DFT results

Crystal	System	Theory	Remark	Result
interstitial O atom in the vicinity of the a-Al2O3/a-InGa3Zn2O8 interface	1.2 Å into the amorphous Al2O3 from interface 2, bonded to 1 Ga + 1 O + 1 Zn at charge +2, bonded to 2 Al + 1 Zn at charge -2	TASK	one site in one model; one charge is only metastable; the glass itself may hold the carrier; its depth differs with its charge; the same calculation in HSE06 missed its lab check	transition level above valence band of amorphous InGa3Zn2O8 (+2/+1) -0.74 eV
near-interfacial V_O defect containing 2 added H atoms, a-HfO2 on a-InGa3Zn2O8	2.5 Å from interface 1 on the amorphous InGa3Zn2O8 side	TASK	one site in one model; a metastable level in HSE06; the glass itself may hold the carrier; the same calculation in HSE06 missed its lab check	transition level above valence band of amorphous InGa3Zn2O8 (+1/0) 2.20 eV